DFT results

With r2SCAN+rVV10, we obtain for a Br atom (bonded to Hf; accepting an H bond from O; one of 3 alike) of intact adsorbed HfBr4 on amorphous HfO2 with 6.7 OH per nm² (coverage 0.84 per nm²) (remark: one small patch, and a learned potential made the glass) a d(Br–Hf) of 2.59 Å, a d(H···A) of the H-bond accepted from O of 2.43 Å and a height z (z = 0 at the top heavy atom of the adsorbate-free surface) of 0.7 Å. With r2SCAN ΔSCF on r2SCAN+rVV10 geometries, we obtain for a Mo atom (in ClMoO2; bonded to 2 O and Cl, and to 2 O of the surface) of the adsorbed product of the step MoO2Cl2 → MoO2Cl* + Cl* on bare wurtzite ZnO(10-10) (coverage 0.75 per nm²) (remark: its lab check passed, but had no case like this; its calibration, in a metal, may not carry over; the product may have lower forms; less sure, as electrons probably drifted into a level that the hole pulls down; functionals disagree widely; less sure for a transition metal in a compound) a Mo 3d5/2 binding energy (referenced to the vacuum level of the adsorbate-free surface, calibrated to one measured line) of 237.59 eV. Calculations on diffusion of the W self-interstitial along the coincidence interface of tetragonal WSi2(110) with N-terminated TiN(111) (commensurate 4:9 interface supercell, rotated 0.2°, TiN strained 1.2%/0.4%) with DFT-PBEsol (remark: the same calculation in r2SCAN missed its lab check; an idealized interface) yield a segregation energy relative to the same defect in bulk WSi2 (negative = favourable) of -9.09 eV. Calculations on an O atom (neighbours Ga at 1.87 Å (which has 3 O), Ga at 1.88 Å (4 O), Ga at 2.09 Å (5 O); 2.49 Å from the defect) at an O vacancy (charge +1; the missing O was bonded to 3 Ga and 1 Zn; nearest metals Ga at 1.7 Å, Ga at 2.1 Å, Ga at 2.1 Å, Zn at 2.7 Å and Ga at 3.5 Å) in amorphous Ga-Zn oxide (Ga:Zn = 5:1) with LAK on r2SCAN geometries (remark: not checked against measurements; a learned potential made the glass; this form is never the stable one in HSE06) yield an A_iso(¹⁷O) of -58.2 MHz, a smallest-magnitude principal value of the ¹⁷O hyperfine tensor of -47.9 MHz, an intermediate-magnitude ¹⁷O A-tensor principal component of -48.2 MHz and a ¹⁷O hyperfine coupling Azz (largest-magnitude principal value) of -78.4 MHz. With rev-vdW-DF2, we obtain for the reaction Ir(EtCp)(cod)(g) + SiCl4(g) + 9/2 H2(g) → IrSi(s) + cyclo[C(CHCH3)CHCHCHCH](g) + 2 C2H4(g) + C2H2(g) + 2 CH4(g) + 4 HCl(g) (cod: 1,5-cyclooctadiene) (remark: this method missed its lab check, putting depositions too far uphill) a ΔE_elec of reaction of 3.73 eV, a reaction free energy ΔG(T = 200 °C, pi = 1 bar for each gas) of 0.36 eV, a reaction free energy ΔG(T = 300 °C, pi = 1 bar for each gas) of -0.35 eV and a reaction free energy ΔG(T = 400 °C, pi = 1 bar for each gas) of -1.05 eV. Calculations on the gas-phase reaction Hf(CH3)2Cp2 + cyclo[NHSiH2NHSiH2] → Hf(NHSiH2NHSiH2CH3)(CH3)Cp2 (second reactant: a molecular model of a silazane ring of two Si; surface modeled: silicon nitride) with PW6B95-D3(BJ)//ωB97X-D3(BJ) (remark: not checked against measurements; a structure keeps a stray imaginary mode) yield a molar reaction enthalpy ΔrH at T = 298 K of -153.8 kJ/mol. Calculations on Mo_2 on 2D hexagonal BN (monolayer) (most favorable adsorption geometry found, cluster unreacted with the surface) with rev-vdW-DF2 (remark: the same calculation in r2SCAN+rVV10 missed its lab check; a cluster changed between flat and heaped in this method; the flat form isn't level) yield an average adatom–adatom binding energy per atom of the cluster, isolated-adatom reference (positive = attractive) of 2.20 eV, a detachment energy of one atom to an isolated adatom of 4.39 eV, an E_f/atom, referenced to the bulk metal of 4.31 eV and a binding energy per atom relative to free atoms (positive = bound) of 2.45 eV. Calculations on the reaction O-H* + Ru(EtCp)2 → O-Ru(EtCp)* + EtCpH (Ru(EtCp)2 = bis(ethylcyclopentadienyl)ruthenium) at a full inhibitor layer of CF3COOH (bound by CF3COOH + OH* → C2O2F3* + H2O; 3.4 per nm²), less one molecule per cell, on amorphous SiO2 with 4.1 OH per nm² (1.45 nm² cell) with optB88-vdW//r2SCAN+rVV10 (remark: not checked against measurements; one patch of a glass that a learned potential made; the slab has a lower form) yield a reaction energy with the products still adsorbed, referenced to the separated reactants of 0.63 eV.